Relaxed structures from a DFT study of interstitial Zn at the 90° Shockley partial in Si (Fd-3m)

They can include metastable forms and reference structures, such as a clean host or a free molecule. Learned potentials proposed many of the starting structures, and made any amorphous part.

The defect in the dipole's cell (Si576Zn, charge +2), relaxed in r2SCAN:
577
Lattice="18.8433 -18.9121 -0.0004 21.0148 18.9121 -0.0003 0 0 15.3992" pbc="T T T"
Si 23.084 -12.992 0.046
Si 18.676 -12.201 0.043
Si 25.257 -12.159 0.036
Si 11.934 -9.836 0.041
Si 18.639 -9.841 -0.002
Si 14.176 -9.043 0.002
Si 26.249 9.069 0.001
Si 21.782 9.854 -0.002
Si 15.17 12.167 0.036
Si 21.753 12.214 0.043
Si 17.343 12.998 0.046
Si 21.01 -16.151 0.107
Si 16.565 -15.348 0.098
Si 16.461 -12.989 0.054
Si 7.473 -6.632 0.059
Si 9.708 -5.777 0.052
Si 9.697 -3.363 0.071
Si 31.778 -2.892 0.13
Si 5.067 -2.744 0.113
Si 35.369 2.751 0.116
Si 8.647 2.898 0.129
Si 4.343 3.568 0.104
Si 30.744 5.824 0.077
Si 32.982 6.677 0.051
Si 28.481 9.884 0.057
Si 23.967 13.002 0.052
Si 17.247 15.35 0.105
Si 23.871 15.361 0.098
Si 19.422 16.16 0.107
Si 37.951 -0.395 0.199
Si 2.482 0.404 0.2
Si 30.793 3.337 0.151
Si 4.739 -0.39 0.266
Si 35.693 0.396 0.268
Si 31.33 -0.614 0.545
Si 9.09 0.62 0.535
Si 29.06 -0.618 1.424
Si 11.36 0.629 1.422
Si 15.741 -0.395 1.687
Si 22.41 -0.389 1.747
Si 18.003 0.395 1.749
Si 24.673 0.4 1.687
Si 26.369 -5.928 1.838
Si 26.429 -3.589 1.799
Si 13.149 -3.469 1.823
Si 19.899 -3.541 1.822
Si 28.644 -2.903 1.781
Si 15.449 -2.74 1.816
Si 22.135 -2.738 1.811
Si 18.279 2.744 1.812
Si 24.966 2.745 1.818
Si 11.775 2.911 1.782
Si 27.262 3.497 1.84
Si 13.989 3.596 1.798
Si 20.513 3.552 1.826
Si 14.052 5.934 1.839
Si 15.298 -9.833 1.933
Si 21.947 -9.844 1.917
Si 28.52 -9.799 1.862
Si 17.53 -9.051 1.918
Si 24.143 -9.039 1.905
Si 30.738 -6.79 1.857
Si 17.56 -6.689 1.874
Si 24.163 -6.695 1.862
Si 19.793 -5.9 1.864
Si 13.087 -5.85 1.881
Si 20.627 5.911 1.863
Si 27.332 5.871 1.886
Si 16.257 6.704 1.862
Si 22.859 6.706 1.876
Si 9.686 6.798 1.857
Si 16.28 9.047 1.905
Si 22.894 9.068 1.918
Si 11.903 9.806 1.862
Si 18.476 9.854 1.917
Si 25.124 9.853 1.934
Si 17.699 -16.144 2.032
Si 19.896 -15.348 2.023
Si 13.101 -13.011 1.994
Si 19.789 -12.993 1.974
Si 15.328 -12.202 1.972
Si 21.986 -12.198 1.964
Si 10.818 -9.016 1.966
Si 10.829 -6.612 1.964
Si 32.917 -5.986 1.966
Si 6.315 -5.876 1.99
Si 32.86 -3.654 2.042
Si 6.244 -3.505 2.026
Si 34.991 -2.768 2.04
Si 8.466 -2.644 2.032
Si 5.439 2.769 2.04
Si 34.215 3.532 2.035
Si 7.568 3.661 2.041
Si 7.508 5.992 1.967
Si 29.582 6.639 1.979
Si 29.614 9.046 1.966
Si 18.442 12.207 1.965
Si 25.105 12.224 1.971
Si 20.639 13.004 1.974
Si 20.536 15.359 2.024
Si 22.733 16.153 2.031
Si 1.413 -0.4 2.118
Si 39.019 0.409 2.119
Si 32.019 2.632 2.121
Si 34.633 -0.423 2.218
Si 5.805 0.423 2.214
Si 8.086 -0.308 2.394
Si 32.351 0.289 2.411
Si 12.373 -0.303 3.416
Si 28.041 0.31 3.417
Si 25.749 -0.401 3.587
Si 14.666 0.406 3.587
Si 29.649 -3.75 3.732
Si 16.551 -3.537 3.747
Si 23.2 -3.532 3.74
Si 18.813 -2.751 3.743
Si 25.422 -2.743 3.715
Si 12.025 -2.644 3.74
Si 19.08 -0.4 3.679
Si 21.335 0.407 3.678
Si 28.397 2.649 3.743
Si 14.995 2.749 3.715
Si 21.605 2.758 3.742
Si 17.216 3.54 3.739
Si 23.866 3.551 3.748
Si 10.773 3.758 3.732
Si 18.64 -9.84 3.848
Si 25.225 -9.825 3.835
Si 27.422 -9.051 3.788
Si 20.855 -9.048 3.836
Si 14.2 -6.663 3.81
Si 20.884 -6.69 3.793
Si 27.424 -6.731 3.768
Si 29.643 -6.055 3.769
Si 16.454 -5.9 3.794
Si 23.099 -5.888 3.782
Si 17.322 5.896 3.781
Si 23.966 5.913 3.793
Si 10.779 6.062 3.771
Si 12.998 6.739 3.768
Si 19.536 6.701 3.793
Si 26.217 6.684 3.815
Si 13.001 9.059 3.789
Si 19.569 9.059 3.836
Si 15.198 9.833 3.835
Si 21.783 9.854 3.848
Si 16.461 -12.987 3.903
Si 23.083 -12.992 3.896
Si 18.676 -12.199 3.893
Si 25.256 -12.159 3.886
Si 11.934 -9.842 3.888
Si 14.173 -9.043 3.853
Si 7.476 -6.648 3.905
Si 9.706 -5.782 3.9
Si 9.696 -3.366 3.92
Si 30.723 3.386 3.945
Si 30.726 5.801 3.904
Si 32.954 6.672 3.908
Si 26.254 9.064 3.852
Si 28.491 9.865 3.889
Si 15.17 12.167 3.886
Si 21.753 12.213 3.892
Si 17.343 12.998 3.896
Si 23.968 13.001 3.902
Si 23.871 15.361 3.948
Si 21.009 -16.152 3.957
Si 16.568 -15.346 3.951
Si 31.777 -2.895 3.98
Si 5.066 -2.744 3.964
Si 2.481 0.404 4.05
Si 35.376 2.755 3.975
Si 8.647 2.898 3.978
Si 4.342 3.568 3.954
Si 17.246 15.35 3.956
Si 19.421 16.16 3.958
Si 4.739 -0.39 4.115
Si 37.951 -0.395 4.051
Si 35.694 0.399 4.119
Si 31.332 -0.62 4.397
Si 9.09 0.62 4.384
Si 29.06 -0.624 5.269
Si 11.359 0.629 5.272
Si 15.742 -0.395 5.536
Si 24.672 0.403 5.535
Si 26.43 -3.589 5.648
Si 28.644 -2.905 5.631
Si 22.411 -0.388 5.596
Si 18.004 0.395 5.597
Si 11.775 2.91 5.632
Si 13.989 3.596 5.648
Si 28.52 -9.799 5.711
Si 30.738 -6.789 5.706
Si 17.56 -6.689 5.724
Si 24.164 -6.695 5.712
Si 19.793 -5.9 5.713
Si 26.369 -5.927 5.688
Si 13.086 -5.85 5.729
Si 13.149 -3.47 5.672
Si 19.899 -3.541 5.672
Si 15.449 -2.74 5.665
Si 22.135 -2.737 5.66
Si 18.282 2.744 5.659
Si 24.969 2.748 5.664
Si 27.268 3.486 5.67
Si 20.518 3.551 5.67
Si 14.052 5.934 5.689
Si 20.627 5.91 5.712
Si 27.338 5.865 5.727
Si 16.258 6.703 5.711
Si 22.858 6.704 5.722
Si 9.686 6.798 5.707
Si 11.903 9.807 5.711
Si 13.098 -13.014 5.836
Si 19.788 -12.992 5.824
Si 15.323 -12.205 5.821
Si 21.986 -12.197 5.814
Si 15.297 -9.835 5.781
Si 21.947 -9.844 5.766
Si 17.529 -9.052 5.768
Si 10.816 -9.018 5.811
Si 24.143 -9.038 5.754
Si 10.829 -6.614 5.812
Si 32.917 -5.986 5.816
Si 6.317 -5.882 5.835
Si 7.508 5.992 5.817
Si 29.592 6.638 5.81
Si 16.281 9.047 5.754
Si 29.612 9.042 5.811
Si 22.896 9.067 5.767
Si 18.476 9.853 5.766
Si 25.126 9.853 5.78
Si 18.442 12.207 5.814
Si 25.106 12.223 5.82
Si 20.639 13.003 5.823
Si 17.704 -16.143 5.882
Si 19.898 -15.347 5.874
Si 32.86 -3.654 5.892
Si 6.246 -3.51 5.874
Si 34.989 -2.763 5.89
Si 8.466 -2.646 5.881
Si 31.969 2.653 5.892
Si 5.438 2.769 5.89
Si 34.187 3.526 5.876
Si 7.567 3.661 5.891
Si 20.536 15.359 5.874
Si 22.732 16.152 5.88
Si 1.413 -0.4 5.968
Si 39.02 0.409 5.969
Si 34.625 -0.416 6.065
Si 5.806 0.423 6.064
Si 8.086 -0.309 6.244
Si 32.345 0.316 6.247
Si 12.373 -0.303 7.266
Si 28.042 0.309 7.261
Si 25.749 -0.401 7.432
Si 14.667 0.406 7.436
Si 19.079 -0.4 7.527
Si 21.334 0.407 7.526
Si 27.423 -9.051 7.638
Si 20.884 -6.69 7.643
Si 27.425 -6.731 7.617
Si 29.645 -6.055 7.619
Si 16.454 -5.9 7.643
Si 23.099 -5.888 7.631
Si 29.651 -3.749 7.581
Si 16.551 -3.537 7.596
Si 23.2 -3.532 7.589
Si 18.812 -2.751 7.592
Si 25.422 -2.743 7.564
Si 12.025 -2.644 7.589
Si 28.396 2.648 7.582
Si 14.996 2.749 7.565
Si 21.602 2.758 7.59
Si 17.218 3.539 7.587
Si 23.861 3.55 7.589
Si 10.773 3.758 7.582
Si 17.322 5.896 7.632
Si 23.965 5.912 7.64
Si 10.779 6.063 7.62
Si 12.998 6.739 7.618
Si 19.536 6.7 7.642
Si 26.217 6.684 7.648
Si 13.001 9.059 7.638
Si 23.084 -12.992 7.745
Si 18.675 -12.199 7.742
Si 25.257 -12.158 7.735
Si 11.934 -9.842 7.733
Si 18.64 -9.84 7.697
Si 25.226 -9.825 7.684
Si 14.172 -9.043 7.7
Si 20.855 -9.048 7.686
Si 14.199 -6.663 7.658
Si 9.706 -5.782 7.748
Si 30.725 5.802 7.742
Si 19.57 9.058 7.685
Si 26.253 9.063 7.699
Si 15.198 9.833 7.684
Si 21.783 9.853 7.696
Si 28.491 9.866 7.731
Si 15.17 12.166 7.735
Si 21.754 12.213 7.742
Si 17.343 12.999 7.745
Si 21.01 -16.151 7.807
Si 16.564 -15.347 7.797
Si 16.46 -12.987 7.751
Si 7.476 -6.648 7.754
Si 9.696 -3.366 7.769
Si 31.779 -2.891 7.828
Si 5.067 -2.745 7.811
Si 35.371 2.754 7.807
Si 8.647 2.898 7.828
Si 30.72 3.387 7.764
Si 4.343 3.568 7.805
Si 32.953 6.672 7.751
Si 23.968 13.001 7.75
Si 17.245 15.352 7.804
Si 23.871 15.361 7.797
Si 19.421 16.16 7.807
Si 37.95 -0.395 7.899
Si 2.483 0.404 7.899
Si 4.74 -0.39 7.965
Si 35.693 0.399 7.965
Si 31.335 -0.612 8.233
Si 9.09 0.62 8.234
Si 29.064 -0.627 9.109
Si 11.36 0.629 9.121
Si 15.741 -0.395 9.386
Si 22.408 -0.389 9.444
Si 18.003 0.395 9.446
Si 24.67 0.4 9.379
Si 26.37 -5.928 9.538
Si 26.43 -3.59 9.497
Si 13.148 -3.47 9.522
Si 19.898 -3.541 9.521
Si 28.646 -2.907 9.481
Si 15.448 -2.74 9.514
Si 22.134 -2.738 9.509
Si 18.281 2.744 9.51
Si 24.96 2.744 9.506
Si 11.776 2.911 9.481
Si 27.254 3.488 9.498
Si 13.99 3.596 9.497
Si 20.515 3.551 9.517
Si 14.052 5.935 9.538
Si 15.297 -9.833 9.629
Si 21.947 -9.844 9.616
Si 28.52 -9.799 9.561
Si 17.53 -9.052 9.617
Si 24.144 -9.039 9.604
Si 30.738 -6.79 9.555
Si 17.56 -6.689 9.573
Si 24.163 -6.695 9.561
Si 13.087 -5.85 9.578
Si 19.793 -5.9 9.563
Si 20.626 5.91 9.563
Si 27.331 5.865 9.564
Si 29.581 6.642 9.64
Si 16.257 6.703 9.561
Si 22.858 6.705 9.568
Si 9.686 6.798 9.557
Si 16.281 9.047 9.605
Si 22.894 9.068 9.616
Si 11.904 9.806 9.561
Si 18.476 9.853 9.615
Si 25.125 9.854 9.626
Si 17.699 -16.143 9.73
Si 19.896 -15.348 9.724
Si 13.099 -13.011 9.677
Si 19.789 -12.993 9.672
Si 15.327 -12.203 9.67
Si 21.987 -12.198 9.663
Si 10.817 -9.017 9.656
Si 10.829 -6.612 9.661
Si 32.918 -5.986 9.665
Si 6.315 -5.877 9.681
Si 32.86 -3.654 9.739
Si 6.245 -3.506 9.723
Si 34.99 -2.765 9.739
Si 8.467 -2.645 9.73
Si 31.996 2.638 9.683
Si 5.439 2.769 9.74
Si 34.203 3.53 9.721
Si 7.568 3.661 9.741
Si 7.508 5.992 9.666
Si 29.613 9.047 9.656
Si 18.442 12.207 9.663
Si 25.105 12.224 9.67
Si 20.639 13.003 9.673
Si 20.536 15.359 9.723
Si 22.733 16.153 9.73
Si 1.413 -0.4 9.818
Si 39.02 0.409 9.817
Si 34.628 -0.417 9.914
Si 5.806 0.423 9.913
Si 8.086 -0.308 10.094
Si 32.346 0.304 10.098
Si 12.373 -0.301 11.116
Si 28.037 0.28 11.105
Si 25.739 -0.408 11.279
Si 14.667 0.407 11.286
Si 29.653 -3.751 11.431
Si 16.549 -3.537 11.446
Si 23.196 -3.535 11.438
Si 18.811 -2.752 11.442
Si 25.419 -2.751 11.414
Si 12.026 -2.642 11.439
Si 19.076 -0.401 11.377
Si 21.332 0.405 11.375
Si 28.367 2.623 11.403
Si 14.995 2.75 11.414
Si 21.594 2.757 11.442
Si 17.217 3.54 11.438
Si 23.852 3.556 11.426
Si 10.773 3.758 11.432
Si 18.64 -9.84 11.547
Si 25.226 -9.825 11.534
Si 27.423 -9.051 11.488
Si 20.855 -9.049 11.535
Si 14.198 -6.662 11.507
Si 20.883 -6.691 11.492
Si 27.425 -6.731 11.467
Si 29.645 -6.056 11.469
Si 16.453 -5.901 11.493
Si 23.098 -5.891 11.481
Si 17.322 5.897 11.481
Si 23.959 5.916 11.492
Si 10.779 6.063 11.47
Si 12.998 6.739 11.468
Si 19.535 6.701 11.492
Si 26.212 6.688 11.48
Si 13.001 9.059 11.488
Si 19.569 9.06 11.536
Si 26.249 9.069 11.55
Si 15.198 9.834 11.534
Si 21.783 9.854 11.546
Si 16.566 -15.346 11.648
Si 16.462 -12.988 11.599
Si 23.084 -12.992 11.595
Si 18.677 -12.2 11.591
Si 25.257 -12.159 11.585
Si 11.933 -9.836 11.58
Si 14.175 -9.044 11.551
Si 7.474 -6.634 11.602
Si 9.708 -5.778 11.597
Si 9.697 -3.363 11.619
Si 30.744 3.348 11.579
Si 30.733 5.834 11.572
Si 32.977 6.676 11.605
Si 28.482 9.881 11.566
Si 15.17 12.168 11.586
Si 21.753 12.214 11.591
Si 17.343 12.999 11.594
Si 23.968 13.002 11.6
Si 23.871 15.361 11.647
Si 21.009 -16.151 11.656
Si 31.781 -2.893 11.677
Si 5.067 -2.745 11.661
Si 37.952 -0.395 11.749
Si 2.482 0.404 11.749
Si 35.37 2.753 11.661
Si 8.648 2.898 11.678
Si 4.343 3.568 11.654
Si 17.246 15.351 11.653
Si 19.422 16.16 11.657
Si 4.74 -0.39 11.815
Si 35.694 0.399 11.814
Si 31.338 -0.616 12.085
Si 9.09 0.62 12.084
Si 29.067 -0.633 12.958
Si 11.36 0.629 12.972
Si 15.743 -0.394 13.236
Si 24.66 0.377 13.232
Si 26.429 -3.591 13.347
Si 28.646 -2.912 13.332
Si 22.395 -0.397 13.297
Si 18.005 0.396 13.297
Si 11.775 2.911 13.331
Si 27.186 3.452 13.348
Si 13.99 3.596 13.348
Si 28.52 -9.798 13.411
Si 30.739 -6.789 13.407
Si 17.559 -6.69 13.423
Si 24.163 -6.696 13.411
Si 19.792 -5.903 13.413
Si 26.369 -5.929 13.388
Si 13.092 -5.844 13.429
Si 13.151 -3.466 13.372
Si 19.894 -3.544 13.372
Si 15.451 -2.738 13.365
Si 22.13 -2.745 13.36
Si 18.281 2.745 13.36
Si 24.877 2.724 13.367
Si 20.515 3.553 13.371
Si 14.052 5.935 13.389
Si 20.625 5.911 13.413
Si 27.303 5.889 13.419
Si 16.258 6.704 13.411
Si 22.856 6.707 13.422
Si 9.686 6.798 13.407
Si 11.904 9.807 13.411
Si 13.109 -13.012 13.533
Si 19.789 -12.993 13.523
Si 15.335 -12.203 13.52
Si 21.986 -12.198 13.513
Si 15.298 -9.833 13.481
Si 21.947 -9.844 13.466
Si 17.53 -9.052 13.467
Si 10.837 -9.002 13.511
Si 24.143 -9.039 13.454
Si 10.832 -6.599 13.512
Si 32.918 -5.984 13.516
Si 6.315 -5.878 13.535
Si 7.508 5.992 13.516
Si 29.598 6.739 13.501
Si 16.28 9.048 13.454
Si 22.893 9.069 13.467
Si 29.607 9.144 13.515
Si 18.476 9.854 13.466
Si 25.123 9.855 13.48
Si 18.442 12.208 13.513
Si 25.105 12.226 13.52
Si 20.639 13.003 13.523
Si 17.701 -16.143 13.581
Si 19.898 -15.348 13.574
Si 32.861 -3.651 13.592
Si 6.245 -3.506 13.574
Si 34.994 -2.766 13.589
Si 8.466 -2.644 13.581
Si 31.999 2.631 13.595
Si 5.439 2.769 13.589
Si 34.208 3.532 13.574
Si 7.568 3.661 13.59
Zn 29.546 4.256 13.586
Si 20.536 15.359 13.573
Si 22.733 16.153 13.58
Si 1.413 -0.399 13.668
Si 39.02 0.41 13.667
Si 34.635 -0.42 13.763
Si 5.806 0.423 13.764
Si 8.086 -0.308 13.944
Si 32.346 0.294 13.954
Si 28.045 0.279 14.946
Si 12.373 -0.301 14.966
Si 25.743 -0.404 15.136
Si 14.667 0.407 15.136
Si 19.076 -0.401 15.229
Si 21.331 0.405 15.23
Si 27.422 -9.051 15.338
Si 20.883 -6.691 15.343
Si 27.425 -6.731 15.318
Si 29.644 -6.056 15.32
Si 16.454 -5.9 15.344
Si 23.098 -5.89 15.331
Si 29.651 -3.75 15.284
Si 16.55 -3.537 15.297
Si 23.198 -3.534 15.289
Si 18.811 -2.752 15.293
Si 25.422 -2.749 15.264
Si 12.026 -2.642 15.29
Si 28.384 2.617 15.322
Si 14.995 2.75 15.264
Si 21.591 2.757 15.296
Si 17.217 3.54 15.289
Si 23.847 3.555 15.315
Si 10.773 3.758 15.282
Si 17.322 5.897 15.331
Si 23.961 5.917 15.341
Si 10.779 6.063 15.32
Si 12.998 6.739 15.318
Si 19.535 6.701 15.343
Si 13.001 9.059 15.338
Si 25.226 -9.825 15.384
Si 20.855 -9.049 15.386
Si 14.199 -6.661 15.359
Si 26.215 6.687 15.374
Si 19.569 9.06 15.385
Si 15.198 9.833 15.384
